MgHgZn2Se4 (P-4m2) by GGA-PBEsol (remark: without LO-TO splitting) => highest-frequency Γ mode without LO–TO splitting 314 cm-1
monoclinic RbAsS₂ (Cc) by GGA-PBEsol (remark: without LO-TO splitting) => highest-frequency Γ mode without LO–TO splitting 427 cm-1
monoclinic Sn₂Mg₃Te₅ (C2/m) by PET-OMAD-S (machine-learned potential) (remark: without LO-TO splitting) => highest-frequency Γ mode without LO–TO splitting 208 cm-1
MgSeO4 (Cmcm) by GGA-PBEsol (remark: without LO-TO splitting) => highest-frequency Γ mode without LO–TO splitting 941 cm-1
trigonal ordered Sn₀.₅Ge₁.₅C (P3m1), at 2.5 GPa by LDA (remark: without LO-TO splitting) => highest-frequency Γ mode without LO–TO splitting 667 cm-1
trigonal BiGaBa (P3m1) by r²SCAN (remark: without LO-TO splitting) => highest-frequency Γ mode without LO–TO splitting 148 cm-1
SnWO5 (Amm2), on the lattice of IrWO5 by r²SCAN (remark: without LO-TO splitting) => highest-frequency Γ mode without LO–TO splitting 1055 cm-1
TiMoSSe3 (P3m1), +1.6% biaxial strain in the (0001) plane by r2SCAN+D3(BJ) (remark: without LO-TO splitting) => highest-frequency Γ mode without LO–TO splitting 377 cm-1
tetragonal CuAu₂Sc₃ (P4/mmm) by GGA-PBEsol (remark: without LO-TO splitting) => highest-frequency Γ mode without LO–TO splitting 229 cm-1
MgZrZn2 (Amm2) by PET-OMAD-S (machine-learned potential) (remark: without LO-TO splitting) => highest-frequency Γ mode without LO–TO splitting 247 cm-1
trigonal TiV₃C₂Ge₂ (P3m1) by PET-OMat-S (machine-learned potential) (remark: without LO-TO splitting) => highest-frequency Γ mode without LO–TO splitting 649 cm-1
Hg3Cd5S8 (R3m) by GGA-PBEsol (remark: without LO-TO splitting) => highest-frequency Γ mode without LO–TO splitting 292 cm-1
triclinic PbAgF₆ (P1̄), on the lattice of AgSnF6 by HSE (remark: without LO-TO splitting) => highest-frequency Γ mode without LO–TO splitting 546 cm-1
monoclinic PbLi₂GeS₃Se (Cm) by PET-MAD-S 1.6 (machine-learned potential) (remark: without LO-TO splitting) => highest-frequency Γ mode without LO–TO splitting 375 cm-1
cubic NiAgScMg (F4̄3m) by PET-OMat-S (machine-learned potential) (remark: without LO-TO splitting) => highest-frequency Γ mode without LO–TO splitting 257 cm-1
Ga2PSb (C2/m) by SOGGA11 (remark: without LO-TO splitting) => highest-frequency Γ mode without LO–TO splitting 192 cm-1
monoclinic BiLu₂PO₈ (C2) by r²SCAN (remark: without LO-TO splitting) => highest-frequency Γ mode without LO–TO splitting 986 cm-1
monoclinic Y₆Ge₃Se₂S (C2/m), +1.5% biaxial strain in the (001) plane by GGA-PBEsol (remark: without LO-TO splitting) => highest-frequency Γ mode without LO–TO splitting 220 cm-1
monoclinic LaAcAg₂Se₄ (P2/m) by HSE (remark: without LO-TO splitting) => highest-frequency Γ mode without LO–TO splitting 164 cm-1
Mg2Pd2Al (Immm), +1.5% uniaxial strain along [001] by HSE (remark: without LO-TO splitting) => highest-frequency Γ mode without LO–TO splitting 375 cm-1
trigonal AgRbSiF₆ (P312) by GGA-PBEsol (remark: without LO-TO splitting) => highest-frequency Γ mode without LO–TO splitting 686 cm-1
AgLi2PS4 (I-42m), +2.25% shear strain between [100] and [001] by PET-OMat-S (machine-learned potential) (remark: without LO-TO splitting) => highest-frequency Γ mode without LO–TO splitting 510 cm-1
HfRuNiSi2 (I-4m2) by LDA (remark: without LO-TO splitting) => highest-frequency Γ mode without LO–TO splitting 562 cm-1
tetragonal InIr₂Sc₃ (P4/mmm) by GGA-PBEsol (remark: without LO-TO splitting) => highest-frequency Γ mode without LO–TO splitting 326 cm-1
CrB-type YSi by r²SCAN (remark: without LO-TO splitting) => highest-frequency Γ mode without LO–TO splitting 335 cm-1
rhombohedral Cd₅Mg₂STe₆ (R3m), +1.2% biaxial strain in the (0001) plane by r²SCAN (remark: without LO-TO splitting) => highest-frequency Γ mode without LO–TO splitting 359 cm-1
triclinic GaBr₂I (P1̄), at 2 GPa by PET-MAD-S 1.6+D3(BJ) (machine-learned potential) (remark: without LO-TO splitting) => highest-frequency Γ mode without LO–TO splitting 319 cm-1
monoclinic Sn₇S₂Se₂Te₃ (C2/m) by GGA-PBEsol (remark: without LO-TO splitting) => highest-frequency Γ mode without LO–TO splitting 178 cm-1
orthorhombic ordered Sc₀.₂Ga₀.₂Al₀.₆N (Imm2) by r²SCAN (remark: without LO-TO splitting) => highest-frequency Γ mode without LO–TO splitting 823 cm-1
monoclinic Zn₃Hg₃Se₄Te₂ (Cm), at 1.5 GPa by r²SCAN (remark: without LO-TO splitting) => highest-frequency Γ mode without LO–TO splitting 214 cm-1
rhombohedral Al₃WHf₂ (R3̄m), +3% uniaxial strain along [0001] by GGA-PBEsol (remark: without LO-TO splitting) => highest-frequency Γ mode without LO–TO splitting 500 cm-1
monoclinic ordered K₀.₅Rb₀.₅AlSe₂ (Pm) by PET-OMAD-S (machine-learned potential) (remark: without LO-TO splitting) => highest-frequency Γ mode without LO–TO splitting 443 cm-1